According to DFT-HSE06, a substitutional Sr impurity at the Ga site (Sr_Ga) in hexagonal GaN (charge 0, spin 1/2, about Cs symmetry, nucleus: Ga with 4 N at 1.93 to 1.95 Å, 3.29 Å from the atom with the most spin) has a quadrupole coupling eQVzz/h of ⁶⁹Ga of -4.45 MHz, a field-gradient asymmetry η of 0.62, a net spin on the atom (in its Voronoi cell) of -0.002 electrons and a net p spin on the atom (in its PAW sphere) of -0.001 electrons.